First-principles data

## gas-phase dissociative ionization e⁻ + PdMe2 → PdMe + CH3⁺ + 2 e⁻
CCSD(T)//ωB97X-D3(BJ) results
remark: not checked against measurements
thermochemical threshold energy at 0 K: 12.08 eV

## MoOCl4* + Zn* → MoOCl3* + ZnCl* on Mo(110)
harmonic transition-state theory on RPBE//rev-vdW-DF2 results
remark: only an estimate, as no saddle converged
log10 of the forward rate constant in s⁻¹ (200 °C, per site at unit coverages): 10.5
log10 of the forward rate constant in s⁻¹ (300 °C, per site at unit coverages): 10.8
log10 of the forward rate constant in s⁻¹ (400 °C, per site at unit coverages): 11.0
log10 of the backward rate constant in s⁻¹ (300 °C, per site at unit coverages): 7.4

## a-InGaZnO (In:Ga:Zn = 1:4:1), O atom (of a hydroxyl; neighbours Ga at 2.01 Å (which has 5 O), Ga at 2.12 Å (6 O), In at 2.26 Å (5 O); H at 0.989 Å; 0.99 Å from the defect) at interstitial H (charge +1; as a hydroxyl; nearest metals Ga at 2.4 Å, Ga at 2.5 Å, Ga at 2.6 Å, Ga at 2.6 Å and In at 2.7 Å)
LAK on r2SCAN geometries results
remark: such values missed their lab check; a learned potential made the glass
quadrupole coupling C_Q of ¹⁷O: -4.39 MHz
field-gradient asymmetry η: 0.75

## 4H-SiC (space group P63mc), nickel at the silicon position (Ni_Si), Si(h) site, total magnetization 2 μ_B (q = 0) and 3 μ_B (q = -1)
HSE06 hybrid DFT results
remark: such energies were too low in their lab check
vertical emission energy if radiative (electron capture at charge 0): 2.03 eV
vertical photoionization energy (electron release from charge -1): 2.57 eV
vertical emission energy if radiative (hole capture at charge -1): 0.57 eV
vertical photoionization energy (hole release from charge 0): 1.12 eV

## gas-phase ion-pair formation e⁻ + HfCl3(NHMe) → HfCl3⁻ + NHMe⁺ (rearranged) + e⁻
CCSD(T)//ωB97X-D3(BJ) results
remark: not checked against measurements
thermochemical threshold energy at 0 K: 8.94 eV

## methylated a-SiO2 slab modeling SiOCH, bearing 2.8 Si-CH3 groups and 1.4 OH groups per nm², reaction OH* + PhSH → SPh* + H2O (PhSH = benzenethiol), lateral cell area 1.45 nm², under 10 Pa of gas
transition-state theory on ωB97M-V//r2SCAN+rVV10 results
remark: r2SCAN+rVV10 missed its lab check on sticking probabilities; one patch of a glass that a learned potential made; the slab may have a lower form
Arrhenius activation energy of the reaction from the adsorbed state (250 °C): 1.92 eV
log10 of the rate constant of the reaction from the adsorbed state in s⁻¹ (250 °C): -6.8
log10 of the reverse rate constant in s⁻¹ (250 °C): 2.7
log10 of the reaction probability per collision (250 °C): -16.4

## dissociation HNCS ⇌ NCS⁻ + H⁺ in water, ligand, in any protonation state: thiocyanate
PBE0-D3(BJ)/SMD//B3LYP-D4 with no outer waters and a literature proton hydration energy results
remark: the same calculation in ωB97M-V/SMD missed its lab check; the method's mean absolute error on like measurements is 3.8 log units
pKa at 25 °C: 2.8

## (0001) surface of ruthenium with every fcc hollow occupied by one hydrogen atom, surface Ru atom (bonded to 4 H and 9 Ru; 0.1 Å above the adsorbate-free surface's top heavy atom) beside reacted Cl2 (split into 2 × Cl (on Ru)), adsorbed at an areal density of 0.99/nm²
PBEsol ΔSCF on r2SCAN+rVV10 geometries results
remark: other products may be lower
core-level Ru 3d5/2 binding energy (from the Fermi level, calibrated to one measured line): 279.90 eV
core-level Ru 3d5/2 binding-energy shift (relative to the substrate's own line): -0.09 eV

## bare, unpassivated amorphous InGaZnO4, surface O atom (bonded to Ga, and to Mo of the adsorbate; 0.3 Å above the adsorbate-free surface's top heavy atom) beside reacted MoO2Cl2 (split into ClMoO2 (on Ga and O) and Cl (on Zn)), adsorbed at an areal density of 0.86/nm²
r2SCAN on r2SCAN+rVV10 geometries results
remark: one small patch, and a learned potential made the glass; other products may be lower
Bader charge of O (ground state): -1.02 e

## N1 Ta1 (space group P-6m2), WC-type crystal, [0001] shear loading on (10-10), cell otherwise free to relax
r2SCAN meta-GGA results
distance between the Ta-N neighbours that the load stretches most (at 14% shear strain): 2.483 Å
distance between the Ta-N neighbours that the load stretches most (at 15.4% shear strain): 2.532 Å
distance between the Ta-N neighbours that the load stretches most (at 17.5% shear strain): 2.601 Å
distance between the Ta-N neighbours that the load stretches most (at 21% shear strain): 2.719 Å

## clean (0001) facet of Co, MoOF4 adsorbed, A = 0.84 nm² per cell
transition-state theory on r2SCAN+rVV10 results
remark: the adsorbed molecule has a nearly broken bond
Arrhenius activation energy of molecular desorption (250 °C): 1.75 eV
log10 of the prefactor of molecular desorption in s⁻¹ (250 °C): 17.1
log10 of the rate constant of molecular desorption in s⁻¹ (150 °C): -3.7
log10 of the rate constant of molecular desorption in s⁻¹ (250 °C): 0.3
log10 of the rate constant of molecular desorption in s⁻¹ (350 °C): 3.0
log10 of the rate constant of molecular desorption in s⁻¹ (450 °C): 4.9

## one H atom on free-standing monolayer h-BN with a four-atom hole (one N and its three neighbours) whose 6 rim atoms are replaced by O
r2SCAN+rVV10 results
remark: not checked against measurements; roughly relaxed, and needn't be a minimum or a saddle
energy relative to the free atom (held at the neck of the widest channel): 0.03 eV